Sr3CaGe2 in Ibam by r2SCAN meta-GGA -> mean Bader charge on strontium atoms 1.28 e, mean Bader charge on calcium atoms 1.27 e, mean Bader charge on germanium atoms -2.56 e
Ag4BiF8 in R-3m by r2SCAN meta-GGA -> mean Bader charge on silver atoms 0.90 e, mean Bader charge on bismuth atoms 2.23 e, mean Bader charge on fluorine atoms -0.73 e
rhombohedral La4Zn3Sn in R-3m, no. 166 by r2SCAN meta-GGA -> mean Bader charge on lanthanum atoms 1.18 e, mean Bader charge on zinc atoms -1.03 e, mean Bader charge on tin atoms -1.60 e
orthorhombic YHf2ZrN4 in Imma, no. 74 by r2SCAN meta-GGA -> mean Bader charge on yttrium atoms 1.78 e, mean Bader charge on hafnium atoms 2.15 e, mean Bader charge on zirconium atoms 1.88 e, mean Bader charge on nitrogen atoms -1.99 e
monoclinic KZnSbS3 in P2_1/m, no. 11 by r2SCAN+rVV10 -> mean Bader charge on potassium atoms 0.83 e, mean Bader charge on zinc atoms 0.91 e, mean Bader charge on antimony atoms 1.30 e, mean Bader charge on sulfur atoms -1.01 e
triclinic AgSe6Br2 in P-1, no. 2 by r2SCAN+rVV10 -> mean Bader charge on silver atoms 0.55 e, mean Bader charge on selenium atoms 0.07 e, mean Bader charge on bromine atoms -0.49 e
tetragonal Pd3ZnAl2 in P4/mmm, no. 123 by r2SCAN meta-GGA -> mean Bader charge on palladium atoms -1.40 e, mean Bader charge on zinc atoms 0.43 e, mean Bader charge on aluminum atoms 1.88 e
monoclinic RbCrO3Cl in P2_1/c, no. 14 by r2SCAN meta-GGA -> mean Bader charge on rubidium atoms 0.91 e, mean Bader charge on chromium atoms 2.10 e, mean Bader charge on chlorine atoms -0.54 e, mean Bader charge on oxygen atoms -0.82 e
monoclinic RbAgIrF6 in C2, no. 5 by r2SCAN meta-GGA -> mean Bader charge on rubidium atoms 0.94 e, mean Bader charge on silver atoms 0.81 e, mean Bader charge on iridium atoms 2.16 e, mean Bader charge on fluorine atoms -0.65 e
K3AgPb2O6 in C2/m by r2SCAN meta-GGA -> mean Bader charge on potassium atoms 0.83 e, mean Bader charge on silver atoms 0.58 e, mean Bader charge on lead atoms 2.01 e, mean Bader charge on oxygen atoms -1.18 e
rhombohedral BaCo12B6 in R-3m, no. 166 by r2SCAN meta-GGA -> mean Bader charge on barium atoms 1.22 e, mean Bader charge on cobalt atoms 0.10 e, mean Bader charge on boron atoms -0.40 e
monoclinic Na3LaY2Se6 in C2/m, no. 12 by r2SCAN+rVV10 -> mean Bader charge on sodium atoms 0.86 e, mean Bader charge on lanthanum atoms 1.84 e, mean Bader charge on yttrium atoms 1.97 e, mean Bader charge on selenium atoms -1.39 e
monoclinic Sc2Zr3Fe2 in C2/m, no. 12 by r2SCAN meta-GGA -> mean Bader charge on scandium atoms 1.28 e, mean Bader charge on zirconium atoms 0.56 e, mean Bader charge on iron atoms -2.12 e
trigonal Sc3HfAl8 in P3m1, no. 156 by r2SCAN meta-GGA -> mean Bader charge on scandium atoms 1.37 e, mean Bader charge on hafnium atoms 0.86 e, mean Bader charge on aluminum atoms -0.62 e
tetragonal Mg2HgZn2Se5 in I-4m2, no. 119 by r2SCAN+rVV10 -> mean Bader charge on magnesium atoms 1.65 e, mean Bader charge on mercury atoms 0.43 e, mean Bader charge on zinc atoms 0.84 e, mean Bader charge on selenium atoms -1.08 e
tetragonal LaMnCuSi2 in I-4m2, no. 119 by r2SCAN meta-GGA -> mean Bader charge on lanthanum atoms 1.48 e, mean Bader charge on manganese atoms 0.43 e, mean Bader charge on copper atoms -0.29 e, mean Bader charge on silicon atoms -0.81 e
tetragonal LaNi2Sn2 in P4/nmm, no. 129 by r2SCAN meta-GGA -> mean Bader charge on lanthanum atoms 1.53 e, mean Bader charge on nickel atoms -0.60 e, mean Bader charge on tin atoms -0.17 e
trigonal MoNiP8 in P-31c, no. 163 by r2SCAN meta-GGA -> mean Bader charge on molybdenum atoms 0.98 e, mean Bader charge on nickel atoms 0.22 e, mean Bader charge on phosphorus atoms -0.15 e
monoclinic Sr2In3Al in Cm, no. 8 by r2SCAN meta-GGA -> mean Bader charge on strontium atoms 1.32 e, mean Bader charge on indium atoms -0.86 e, mean Bader charge on aluminum atoms -0.06 e
trigonal La3N2Se in P-3m1, no. 164 by r2SCAN meta-GGA -> mean Bader charge on lanthanum atoms 1.67 e, mean Bader charge on nitrogen atoms -1.85 e, mean Bader charge on selenium atoms -1.31 e
monoclinic Ti4C2O in C2/m, no. 12 by r2SCAN meta-GGA -> mean Bader charge on titanium atoms 1.38 e, mean Bader charge on carbon atoms -2.03 e, mean Bader charge on oxygen atoms -1.48 e
hexagonal ScNi3Ga2 in P6/mmm, no. 191 by r2SCAN meta-GGA -> mean Bader charge on scandium atoms 1.64 e, mean Bader charge on nickel atoms -0.52 e, mean Bader charge on gallium atoms -0.03 e
orthorhombic SrLaGa3 in Cmcm, no. 63 by r2SCAN meta-GGA -> mean Bader charge on strontium atoms 1.30 e, mean Bader charge on lanthanum atoms 1.48 e, mean Bader charge on gallium atoms -0.92 e
tetragonal K2CuF4 in I4/mmm, no. 139 by r2SCAN+U -> mean Bader charge on potassium atoms 0.89 e, mean Bader charge on copper atoms 1.43 e, mean Bader charge on fluorine atoms -0.80 e